First-principles data

Formula, Case, Functional, Remark, Result
subsurface F_i at the Ni-terminated δ-Ni2Si(100) surface, "axes b < a < c, the most weakly bound atom of an adsorbed layer of 5.7 F atoms/nm² (3 per cell), with the others left on the surface, most stable site up to 2.15 Å deep", rev-vdW-DF2, -, "F vib. freq. (fixed host, min. of 3 modes) 194 cm-1; median of the three fluorine vibration frequencies in the rigid-lattice approximation 232 cm-1; ν_max(F) (highest of 3 modes, fixed host) 248 cm-1"
an extra F atom in amorphous Ta50Si20N30, "in one cell, at the most stable site, with nearby atoms Ta 2.15, Ta 2.27, Ta 2.28, Ta 2.45 Å away", DFT-r2SCAN, "a most stable site has a host atom moved to another place, and a lower one may have been missed; a learned potential made the glass", "ω_min of the three F vibrational modes in the frozen-host approximation 238 cm-1; F local vibrational mode (LVM) frequency (middle of three, fixed host) 304 cm-1; fluorine vibrational wavenumber in the fixed host (highest of three modes) 419 cm-1"
transition state of fluorine in-diffusion at the aluminum-terminated NiAl(100) surface, "1.5 F atoms/nm², between its most stable site up to 2.15 Å deep and that 2.15 to 4.3 Å deep", rev-vdW-DF2, -, "frequency ν of the softer of the two F vibrations perpendicular to the diffusion path, host held fixed 316 cm-1; F vibrational frequency (higher of two transverse modes, frozen lattice) 403 cm-1"
subsurface interstitial F under the Ru/Si-terminated CsCl-type RuSi(110) surface, "the most weakly bound atom of an adsorbed layer of 5.5 F atoms/nm² (4 per cell), with the others left on the surface, most stable site 2.15 to 4.3 Å deep", rev-vdW-DF2, "a host atom moved far off its site; metastable, as a structure with a displaced host atom lies lower", "F vib. freq. (fixed host, min. of 3 modes) 192 cm-1; median of the three fluorine vibration frequencies in the rigid-lattice approximation 254 cm-1; ν_max(F) (highest of 3 modes, fixed host) 348 cm-1"